formula	symmetry	functional	result
Y$_{3}$Au$_{4}$Si$_{4}$	Immm	DFT (r2SCAN)	resistivity times mean free path along worst axis 70.8 ×10⁻¹⁶ Ω m²
Ca$_{2}$IrGa$_{3}$	R$\bar{3}$m	DFT (r2SCAN)	resistivity times mean free path along worst axis 14.1 ×10⁻¹⁶ Ω m²
Ba$_{8}$Pd$_{3}$Pt	R$\bar{3}$m	r2SCAN+rVV10	resistivity times mean free path along worst axis 42.7 ×10⁻¹⁶ Ω m²
Sc$_{2}$SbTe	P4/mmm	r2SCAN+rVV10	resistivity times mean free path along worst axis 17.8 ×10⁻¹⁶ Ω m²
Ni$_{7}$Sn$_{2}$GeAs$_{2}$	I4/mmm	DFT (r2SCAN)	resistivity times mean free path along worst axis 126 ×10⁻¹⁶ Ω m²
Y2AuAl8	P4/mmm	DFT (r2SCAN)	resistivity times mean free path along worst axis 29.3 ×10⁻¹⁶ Ω m²
Mg$_{8}$Ag$_{2}$In	Imm2	DFT (r2SCAN)	resistivity times mean free path along worst axis 18.1 ×10⁻¹⁶ Ω m²
Ba3GaSn2O9	P-3m1	DFT (r2SCAN)	resistivity times mean free path along worst axis 66.4 ×10⁻¹⁶ Ω m²; spin polarisation of current -100 %
ScZrAu	Pnma	DFT (r2SCAN)	resistivity times mean free path along worst axis 118 ×10⁻¹⁶ Ω m²
TaZnAl	Amm2	DFT (r2SCAN)	resistivity times mean free path along worst axis 37.1 ×10⁻¹⁶ Ω m²
MnCo$_{3}$B$_{4}$	Pm	DFT (r2SCAN)	resistivity times mean free path along worst axis 23.3 ×10⁻¹⁶ Ω m²; spin polarisation of current -43 %
YNi$_{2}$Sn$_{2}$	I4/mmm	DFT (r2SCAN)	resistivity times mean free path along worst axis 13.1 ×10⁻¹⁶ Ω m²